Q: What does vdW-DF-C09 give for iron substituting for cobalt (next to 6 Co, 6 Ge and 1 Si) in rhombohedral Co$_4$SiGe$_3$ (space group R3) (-1% biaxial strain in the (0001) plane (cubic {111}), 6.25% Fe substitution) (remark: doubtful: the moment doesn't fit the electron count, so bands are partly filled on this k-mesh)?
A: The total spin moment m$_s$ of the cell is 0.851 μ_B and the largest local magnetic moment (spin contribution) is 0.553 μ_B.

Q: What does PET-OMAD-S+D3(BJ) (machine-learned potential) give for calcium substituting for sodium in hexagonal NaMo$_3$Se$_3$ (space group P6$_3$/m) (1/4 substitution)?
A: The substitution energy is -1.43 eV.

Q: What does rev-vdW-DF2 give for a (11$\bar{2}$0) slab of rhombohedral CoPt (space group R$\bar{3}$m) (9.3 Å thick film)?
A: The E$_{vac}$ − E$_F$ is 5.01 eV.

Q: What does LDA give for In substituting for Ti in TiO2 (space group I4/mmm) (12.5% In)?
A: The a-axis length is 8.681 Å, the unit-cell parameter c is 3.788 Å, the ⟨d$_{NN}$⟩ (dopant site, 4-fold coordination) is 2.027 Å and the relative variation of the volume per atom is 3.639 %.

Q: What does PBEsol give for monoclinic Sr$_2$MgB$_2$S$_6$ (space group C2/m)?
A: The a-axis length is 10.97 Å, the b is 6.310 Å and the unit-cell parameter c is 7.376 Å.

Q: What does r2SCAN give for triclinic La$_9$Pd$_4$Pt$_2$ (space group P1)?
A: The DOS near E$_F$ (about ±0.4 eV) is 0.960 states/eV per atom and the ΔE$_{mix}$ vs. R$\bar{3}$ La$_3$Pt$_2$ and R$\bar{3}$ La$_3$Pd$_2$ is -2.273 meV per atom.

Task: estimate the SevenNet-0 (machine-learned potential) result for a neutral antimony-on-indium antisite (next to 3 P and 1 Sb) in monoclinic In$_3$GaP$_3$Sb (space group Pm) (32 atoms per supercell, pure elements as reference).
Answer: ΔE$_f$ 0.81 eV

Q: What does PBE give for a neutral native aluminum interstitial in orthorhombic InAlAsSb (space group Pmm2) (32 atoms per supercell, pure elements as reference) (remark: doubtful)?
A: The ΔE$_f$ is 2.08 eV.